Computed values

Formula  Space group  Functional  Result
OsSiTe  Pmn2₁  r²SCAN  atomic volume 18.8 Å3/atom
ScHfN₂  I4₁/amd  GGA-PBEsol  net spin moment 0.00 μB/atom
AuSiP  R3m  r2SCAN+rVV10  lowest optical phonon frequency at Γ 108 cm^-1; frequency of the highest optical mode at the Γ point (LO–TO splitting included) 571 cm^-1
BiHg2BeF7  Pc  HSE06  atomic volume 17.3 Å3/atom